DFT results

According to r²SCAN, Ti5In (P-62m, #189) has a CIE 1976 lightness of 79, a CIE a* of -1, a b* value of 2 and a C* (CIELAB color) of 2.

According to r²SCAN, SrLa2Pt (R3m) has a CIE 1976 lightness of 79, a CIE a* of 0.00, a b* value of 8 and a C* (CIELAB color) of 8.

According to r²SCAN, Ca3Pt4Al7 (C2/m, #12) has a CIE 1976 lightness of 83, a CIE a* of 1, a b* value of 2 and a C* (CIELAB color) of 2.

At the r²SCAN level, Ba2AuSn (P4/mmm, #123) shows a CIE 1976 lightness of 78, a CIE a* of -1, a b* value of 6 and a C* (CIELAB color) of 6.

At the r²SCAN level, MgAu5Zn6 (Immm, #71) shows a CIE 1976 lightness of 88, a CIE a* of 2, a b* value of 3 and a C* (CIELAB color) of 3.

According to r²SCAN, Pd3Cu2Au4 (C2/m, #12) has a CIE 1976 lightness of 81, a CIE a* of 1, a b* value of 5 and a C* (CIELAB color) of 5.

According to r²SCAN, HfZrAuN (Cmcm, #63) has a CIE 1976 lightness of 79, a CIE a* of -1, a b* value of 6 and a C* (CIELAB color) of 7.

According to r²SCAN, Y2Au6Al (P-3m1, #164) has a CIE 1976 lightness of 90, a CIE a* of -5, a b* value of 12 and a C* (CIELAB color) of 13.

At the r²SCAN level, CaMgAu6 (Pmm2, #25) shows a CIE 1976 lightness of 89, a CIE a* of -2, a b* value of 14 and a C* (CIELAB color) of 14.

At the r²SCAN level, Ti3RhN (Pm-3m, #221) shows a CIE 1976 lightness of 78, a CIE a* of 0.00, a b* value of 4 and a C* (CIELAB color) of 4.

At the r²SCAN level, Pd5Ge (Cmmm) shows a CIE 1976 lightness of 82, a CIE a* of 2, a b* value of 3 and a C* (CIELAB color) of 4.

At the r2SCAN+rVV10 level, La6MgTe8 (Fm-3m, #225) shows a CIE 1976 lightness of 47, a CIE a* of 4, a b* value of -15 and a C* (CIELAB color) of 15.

According to r²SCAN, CeMg2Si2 (P4/mmm, #123) has a CIE 1976 lightness of 76, a CIE a* of -3, a b* value of -1 and a C* (CIELAB color) of 3.

At the r²SCAN level, CaAgAu (Imm2) shows a CIE 1976 lightness of 87, a CIE a* of -5, a b* value of 5 and a C* (CIELAB color) of 7.

According to r²SCAN, Ir2ZrAl (I4/mmm, #139) has a CIE 1976 lightness of 75, a CIE a* of 3, a b* value of -2 and a C* (CIELAB color) of 3.

According to r²SCAN, Ca5CuAu2 (Pbam, #55) has a CIE 1976 lightness of 88, a CIE a* of -1, a b* value of 1 and a C* (CIELAB color) of 1.

At the r²SCAN level, L12 Cu3Ag shows a CIE 1976 lightness of 85, a CIE a* of 2, a b* value of 9 and a C* (CIELAB color) of 10.

At the r²SCAN level, V2Cr2Al (R-3m, #166) shows a CIE 1976 lightness of 80, a CIE a* of -2, a b* value of 1 and a C* (CIELAB color) of 2.

According to r²SCAN, LaPt3P (I4mm, #107) has a CIE 1976 lightness of 70, a CIE a* of 4, a b* value of -8 and a C* (CIELAB color) of 9.

At the r²SCAN level, SrAu7In2Si2 (C2/m, #12) shows a CIE 1976 lightness of 84, a CIE a* of -1, a b* value of 3 and a C* (CIELAB color) of 3.

At the r²SCAN level, Er2Mg2Ru (I4/mmm, #139) shows a CIE 1976 lightness of 81, a CIE a* of 2, a b* value of 0.00 and a C* (CIELAB color) of 2.

At the r2SCAN+rVV10 level, Co2AsTe2 (P63/mmc, #194) shows a CIE 1976 lightness of 73, a CIE a* of 7, a b* value of -1 and a C* (CIELAB color) of 7.

According to r²SCAN, ScAlSi (Pnma, #62) has a CIE 1976 lightness of 77, a CIE a* of 1, a b* value of 0.00 and a C* (CIELAB color) of 1.

At the r²SCAN level, Ag3Ga5 (Pmm2, #25) shows a CIE 1976 lightness of 94, a CIE a* of 1, a b* value of -1 and a C* (CIELAB color) of 1.

According to r²SCAN, Ca2YMgS4 (P2/m, #10) has a CIE 1976 lightness of 31, a CIE a* of -3, a b* value of -12 and a C* (CIELAB color) of 13.

At the r2SCAN+rVV10 level, Cs3Sn4Br12 (Im-3m) shows a CIE 1976 lightness of 53, a CIE a* of -7, a b* value of -3 and a C* (CIELAB color) of 7.

At the r²SCAN level, PdAgAu6 (P4/mmm, #123) shows a CIE 1976 lightness of 81, a CIE a* of 3, a b* value of 7 and a C* (CIELAB color) of 7.

At the r²SCAN level, Cu3Au7 (C2/m, #12) shows a CIE 1976 lightness of 82, a CIE a* of 3, a b* value of 13 and a C* (CIELAB color) of 13.

According to r²SCAN, SrFeSn3 (I4mm, #107) has a CIE 1976 lightness of 80, a CIE a* of -1, a b* value of 1 and a C* (CIELAB color) of 1.

According to r²SCAN, PdAg2Au3 (Fddd, #70) has a CIE 1976 lightness of 82, a CIE a* of 1, a b* value of 9 and a C* (CIELAB color) of 9.

At the r²SCAN level, PdCuAu6 (P4/mmm, #123) shows a CIE 1976 lightness of 80, a CIE a* of 4, a b* value of 6 and a C* (CIELAB color) of 7.

According to r²SCAN, Ti2Fe3Ir (P63/mmc) has a CIE 1976 lightness of 80, a CIE a* of 3, a b* value of 4 and a C* (CIELAB color) of 5.